An O atom (bonded to 3 In; 3.38 Å from the defect) at an O vacancy with one H 3.8 Å away (charge -1; as H on metal; the missing O was bonded to 1 Ga and 2 Zn; the metals nearest to the vacant site are In at 1.6 Å, In at 1.8 Å, Zn at 1.9 Å, Zn at 3.5 Å and In at 3.6 Å) in amorphous In-Ga-Zn-O (In:Ga:Zn = 5:1:3) was studied in LAK on r²SCAN geometries (remark: such values missed their lab check; a learned potential made the glass; it may ionize in a larger cell; metals trap two of the electrons, and in HSE06 such forms are almost never as stable as charge +1), where its ¹⁷O quadrupolar coupling constant C_Q equals 3.80 MHz.

An O atom (bonded to 3 In; 3.58 Å from the defect) at an O vacancy (charge 0; the missing O was bonded to 4 In; nearest metals In at 1.8 Å, In at 1.9 Å, In at 2.2 Å, In at 2.9 Å and In at 3.5 Å) in amorphous In2O3 (a-In2O3) was studied in DFT (r2SCAN) (remark: such values missed their lab check; a learned potential made the glass; it may ionize in a larger cell), where its ¹⁷O quadrupolar coupling constant C_Q equals 5.15 MHz and its EFG asymmetry parameter η equals 0.28.

An O atom (bonded to 4 Zn at 1.93 to 2.18 Å) in amorphous In-Zn oxide (In:Zn = 1:3) (defect-free, quenched sample 5) was studied in LAK on r²SCAN geometries (remark: such values missed their lab check; a learned potential made the glass; the sign means little, as η is near 1), where its ¹⁷O quadrupolar coupling constant C_Q equals -2.62 MHz.

An O atom (bonded to 2 In and 1 Zn; 3.59 Å from the defect) at an O vacancy holding one H (charge -1; as H on metal; the missing O was bonded to 1 In, 1 Ga and 1 Zn; nearest metals Ga at 1.5 Å, In at 1.8 Å, Zn at 2.1 Å, In at 3.6 Å and In at 3.6 Å) in amorphous In-Ga-Zn oxide (In:Ga:Zn = 2:1:1) was studied in LAK on r²SCAN geometries (remark: such values missed their lab check; a learned potential made the glass; it may ionize in a larger cell; metals trap two of the electrons, and in HSE06 such forms are almost never as stable as charge +1), where its ¹⁷O quadrupolar coupling constant C_Q equals 4.68 MHz.

Within LAK on r²SCAN geometries, an O atom (neighbours Zn at 1.96 Å (which has 3 O), Zn at 1.98 Å (4 O), Zn at 2.17 Å (4 O), In at 2.18 Å (6 O); 2.78 Å from the defect) at interstitial H (charge -1; as H on metal; nearest metals Zn at 1.7 Å, In at 1.9 Å, Zn at 2.9 Å, Zn at 3.3 Å and Zn at 3.4 Å) in amorphous In-Zn oxide (In:Zn = 1:1) (remark: such values missed their lab check; a learned potential made the glass; usually not the lowest form at this charge; includes a lasting rearrangement of the glass) is found to have a ¹⁷O quadrupolar coupling constant C_Q of -2.29 MHz and an EFG asymmetry parameter η of 0.23.

An O atom (bonded to 2 Ga and 1 Zn; 2.89 Å from the defect) at an O vacancy (charge 0; the missing O was bonded to 1 In and 2 Ga; nearest metals Ga at 1.5 Å, In at 1.9 Å, Ga at 2.2 Å, Ga at 3.4 Å and Ga at 3.5 Å) in amorphous In-Ga-Zn-O (In:Ga:Zn = 3:2:1) was studied in HSE06 on r²SCAN geometries (remark: such values missed their lab check; a learned potential made the glass), where its ¹⁷O quadrupolar coupling constant C_Q equals 5.56 MHz.

An O atom (bonded to 1 In and 2 Ga; 3.29 Å from the defect) at interstitial H (charge -1; as H on metal; nearest metals In at 1.8 Å, Ga at 2.9 Å, Ga at 3.0 Å, Ga at 3.2 Å and Ga at 3.3 Å) in amorphous In-Ga-O with In:Ga = 1:1 was studied in HSE06 on r²SCAN geometries (remark: such values missed their lab check; a learned potential made the glass; usually not the lowest form at this charge; the sign means little, as η is near 1), where its ¹⁷O quadrupolar coupling constant C_Q equals -3.33 MHz.

An O atom (bonded to 3 In and 1 Ga; to 4 In without the defect; 3.62 Å from the defect) at interstitial H (charge +1; as a hydroxyl; nearest metals In at 2.8 Å, Zn at 2.8 Å, In at 2.9 Å, Ga at 3.4 Å and In at 3.7 Å) in amorphous In-Ga-Zn-O (In:Ga:Zn = 10:1:1) was studied in DFT (r2SCAN) (remark: such values missed their lab check; a learned potential made the glass; includes a lasting rearrangement of the glass), where its ¹⁷O quadrupolar coupling constant C_Q equals -3.65 MHz and its EFG asymmetry parameter η equals 0.79.